Computed values

Crystal & Space group & System & Method & Remark & Result \\
\hline
Ca2ZrSnO6 & R3 & p-type transport & HSE06+SOC & The holes are so heavy that they may hop rather than move in bands, which the calculation assumes & S (600 K, doping 1e+18 cm⁻³) 881 μV/K; S (600 K, doping 1e+19 cm⁻³) 683 μV/K; S (600 K, doping 1e+20 cm⁻³) 485 μV/K; S (600 K, doping 1e+21 cm⁻³) 287 μV/K \\
B1 TbSb & - & electron carriers & r2SCAN+SOC & The undoped crystal's own electrons and holes change the coefficient by 10 μV/K or more up to 10²⁰ per cm³ at 300 K, up to 10²¹ at 600 K and up to 10²¹ at 900 K, and the second set's often at heavier doping and lower temperature too. Those values hang on the overlap, and on giving electrons and holes the same relaxation time. r2SCAN can close a real gap. In the DFT code and without spin-orbit coupling, HSE06 gives these bands no gap & S (600 K, doping 1e+18 cm⁻³) -13 μV/K; S (600 K, doping 1e+19 cm⁻³) -13 μV/K; S (600 K, doping 1e+20 cm⁻³) -14 μV/K; S (600 K, doping 1e+21 cm⁻³) -19 μV/K \\
Ca3C3Se & P-6m2 & electrons & HSE06+SOC & - & S (600 K, doping 1e+18 cm⁻³) -737 μV/K; S (600 K, doping 1e+19 cm⁻³) -538 μV/K; S (600 K, doping 1e+20 cm⁻³) -341 μV/K; S (600 K, doping 1e+21 cm⁻³) -148 μV/K \\
cubic SnO2 & Pa-3 & electron carriers & r2SCAN+SOC & - & S (600 K, doping 1e+18 cm⁻³) -364 μV/K; S (600 K, doping 1e+19 cm⁻³) -178 μV/K; S (600 K, doping 1e+20 cm⁻³) -55 μV/K \\
CaCuAs & P63/mmc & electron carriers & HSE06+SOC & - & S (600 K, doping 1e+18 cm⁻³) -214 μV/K; S (600 K, doping 1e+19 cm⁻³) -506 μV/K; S (600 K, doping 1e+20 cm⁻³) -322 μV/K; S (600 K, doping 1e+21 cm⁻³) -152 μV/K \\
BaAg2GeSe4 & I222 & electron carriers & HSE06+SOC & - & S (600 K, doping 1e+18 cm⁻³) -502 μV/K; S (600 K, doping 1e+19 cm⁻³) -307 μV/K; S (600 K, doping 1e+20 cm⁻³) -135 μV/K; S (600 K, doping 1e+21 cm⁻³) -58 μV/K \\
YSc3(BO3)4 & P-1 & holes & r2SCAN+SOC & - & S (600 K, doping 1e+18 cm⁻³) 807 μV/K; S (600 K, doping 1e+19 cm⁻³) 609 μV/K; S (600 K, doping 1e+20 cm⁻³) 411 μV/K; S (600 K, doping 1e+21 cm⁻³) 217 μV/K \\
BaO2 & C2/c & p-type transport & HSE06+SOC & - & S (600 K, doping 1e+18 cm⁻³) 846 μV/K; S (600 K, doping 1e+19 cm⁻³) 648 μV/K; S (600 K, doping 1e+20 cm⁻³) 450 μV/K; S (600 K, doping 1e+21 cm⁻³) 257 μV/K \\
SrAg2Ge2 & I4/mmm & p-type transport & r2SCAN+SOC & The undoped crystal's own electrons and holes change the coefficient by 10 μV/K or more up to 10²⁰ per cm³ at 300 K, up to 10²¹ at 600 K and up to 10²¹ at 900 K, and the second set's often at heavier doping and lower temperature too. Those values hang on the overlap, and on giving electrons and holes the same relaxation time. r2SCAN can close a real gap & S (600 K, doping 1e+18 cm⁻³) 3 μV/K; S (600 K, doping 1e+19 cm⁻³) 3 μV/K; S (600 K, doping 1e+20 cm⁻³) 3 μV/K; S (600 K, doping 1e+21 cm⁻³) 4 μV/K \\
CeHf7O16 & P1 & p-type transport & r2SCAN+SOC & - & S (600 K, doping 1e+18 cm⁻³) 742 μV/K; S (600 K, doping 1e+19 cm⁻³) 544 μV/K; S (600 K, doping 1e+20 cm⁻³) 348 μV/K; S (600 K, doping 1e+21 cm⁻³) 166 μV/K \\
ZnPtO3 & R-3 & p-type transport & HSE06+SOC & - & S (600 K, doping 1e+18 cm⁻³) 796 μV/K; S (600 K, doping 1e+19 cm⁻³) 598 μV/K; S (600 K, doping 1e+20 cm⁻³) 399 μV/K; S (600 K, doping 1e+21 cm⁻³) 203 μV/K \\
SrAlB3O7 & Cmme & electron carriers & r2SCAN+SOC & - & S (600 K, doping 1e+18 cm⁻³) -561 μV/K; S (600 K, doping 1e+19 cm⁻³) -365 μV/K; S (600 K, doping 1e+20 cm⁻³) -182 μV/K; S (600 K, doping 1e+21 cm⁻³) -64 μV/K \\